First-principles data

According to RPBE on r2SCAN geometries, vacancy-assisted Na migration in AlOs in Pm-3m (substituting for Al, as a complex with a vacant Al site) (remark: the same calculation in r2SCAN missed its lab check; a lower, disordered structure isn't counted) has an activation energy of diffusion at a fixed vacancy concentration of 2.60 eV.
According to r2SCAN, Zn migration by the vacancy mechanism in RuTi in Pm-3m (on Ru's site, paired with a vacancy of Ru) (remark: this method missed its lab check; an upper bound) has an activation energy of diffusion at a fixed vacancy concentration of 4.17 eV.
At the PBEsol on r2SCAN geometries level, vacancy-assisted Be migration in ScAl3 in Pm-3m (substituting for Al, as a complex with a vacant Al site) (remark: the same calculation in r2SCAN missed its lab check) shows an activation energy of diffusion at a fixed vacancy concentration of 1.10 eV.
At the r2SCAN level, Be migration by the vacancy mechanism in HfN in Fm-3m (on N's site, paired with a vacancy of N) (remark: this method missed its lab check) shows an activation energy of diffusion at a fixed vacancy concentration of 3.87 eV.
According to PBEsol on r2SCAN geometries, vacancy-assisted W migration in AlIr in Pm-3m (substituting for Al, as a complex with a vacant Al site) (remark: the same calculation in r2SCAN missed its lab check; may not be converged with the cell's size) has an activation energy of diffusion at a fixed vacancy concentration of 3.27 eV.
According to optB86b-vdW on r2SCAN geometries, Ni migration by the vacancy mechanism in Mo3Si in Pm-3n (on Mo's site, paired with a vacancy of Mo) (remark: the same calculation in r2SCAN missed its lab check; an upper bound) has an activation energy of diffusion at a fixed vacancy concentration of 1.56 eV.
At the RPBE on r2SCAN geometries level, vacancy-assisted Mn migration in Ni3Si in Pm-3m (substituting for Ni, as a complex with a vacant Ni site) (remark: the same calculation in r2SCAN missed its lab check; an upper bound) shows an activation energy of diffusion at a fixed vacancy concentration of 0.90 eV.
At the PBEsol on r2SCAN geometries level, vacancy-assisted In migration in Al3Ni2 in P-3m1 (begun from In on an Ni site and an Ni vacancy, lowest pair configuration with In relocated to an Al site) (remark: the same calculation in r2SCAN missed its lab check; an upper bound) shows an activation energy of diffusion at a fixed vacancy concentration of 1.69 eV.
At the PBEsol on r2SCAN geometries level, vacancy-assisted Mn migration in MoSi2 in I4/mmm (substituting for Mo, as a complex with a vacant Mo site) (remark: the same calculation in r2SCAN missed its lab check; may not be converged with the cell's size; an upper bound; a lower path may be missing) shows an activation energy of diffusion at a fixed vacancy concentration of 6.06 eV.
At the RPBE on r2SCAN geometries level, vacancy-assisted Rh migration in MoN in Pnma (Mo-site substitution plus Mo vacancy, b < c < a cell convention) (remark: the same calculation in r2SCAN missed its lab check; the perfect host can distort, which makes this less sure) shows an activation energy of diffusion at a fixed vacancy concentration of 2.27 eV.
At the RPBE on r2SCAN geometries level, Y migration by the vacancy mechanism in TaB2 in P6/mmm (on Ta's site, paired with a vacancy of Ta) (remark: the same calculation in r2SCAN missed its lab check) shows an activation energy of diffusion at a fixed vacancy concentration of 6.01 eV.
According to RPBE on r2SCAN geometries, Ag migration by the vacancy mechanism in RhAl in Pm-3m (on Rh's site, paired with a vacancy of Rh) (remark: the same calculation in r2SCAN missed its lab check; an upper bound) has an activation energy of diffusion at a fixed vacancy concentration of 2.94 eV.
At the RPBE on r2SCAN geometries level, Y migration by the vacancy mechanism in V2AlC in P63/mmc (on Al's site, paired with a vacancy of Al) (remark: the same calculation in r2SCAN missed its lab check; an upper bound) shows an activation energy of diffusion at a fixed vacancy concentration of 0.48 eV.
At the RPBE on r2SCAN geometries level, vacancy-assisted Os migration in ZrN in Fm-3m (substituting for Zr, as a complex with a vacant Zr site) (remark: the same calculation in r2SCAN missed its lab check; a structure wasn't relaxed in its final electronic state) shows an activation energy of diffusion at a fixed vacancy concentration of 2.19 eV.
At the PBEsol on r2SCAN geometries level, vacancy-assisted K migration in Al2Cu in I4/mcm (substituting for Al, as a complex with a vacant Al site) (remark: the same calculation in r2SCAN missed its lab check) shows an activation energy of diffusion at a fixed vacancy concentration of 0.58 eV.
At the RPBE on r2SCAN geometries level, vacancy-assisted Ga migration in TaC in Fm-3m (substituting for C, as a complex with a vacant C site) (remark: the same calculation in r2SCAN missed its lab check) shows an activation energy of diffusion at a fixed vacancy concentration of 3.14 eV.